Computed values

When a Zr atom (in Cl2Zr; bonded to 2 Cl, and to 4 O of the surface) of the adsorbed product of the step O-H* + O-ZrCl3* → (O)2ZrCl2* + HCl (earlier: ZrCl4 binds at O-H and loses Cl as HCl) on surface-hydroxylated (0001) α-Al2O3 (areal density of bridging OH = 15.3 nm⁻²) (at a coverage of 0.73/nm²) is calculated with r2SCAN+rVV10 (remark: the product may have lower forms), the shortest Zr–Cl bond length is 2.43 Å, the longest Zr–Cl bond is 2.54 Å, the shortest Zr–O bond length to the surface is 1.90 Å, the d_max(Zr–O_surf) is 2.54 Å and the height z (z = 0 at the top heavy atom of the adsorbate-free surface) is 1.1 Å.

We ran r2SCAN+rVV10 on a Zr atom (bonded to 4 Cl, and to Ru of the surface) of intact adsorbed ZrCl4 on bare Ru(0001) (coverage 0.99 per nm²) and found that its shortest Zr–Cl bond length is 2.52 Å, its longest Zr–Cl bond is 2.57 Å, its d(Zr–Ru_surf) is 2.36 Å and its height z (z = 0 at the top heavy atom of the adsorbate-free surface) is 2.2 Å.

We ran r2SCAN+rVV10 on a Zr atom (bonded to 4 Cl, and to 2 O of the surface) of intact adsorbed ZrCl4 on α-cristobalite SiO2(101) with 4.9 single silanols per nm² (coverage 0.61 per nm²) and found that its shortest Zr–Cl bond length is 2.33 Å, its longest Zr–Cl bond is 2.45 Å, its shortest Zr–O bond length to the surface is 2.33 Å, its d_max(Zr–O_surf) is 2.52 Å and its height z (z = 0 at the top heavy atom of the adsorbate-free surface) is 1.6 Å.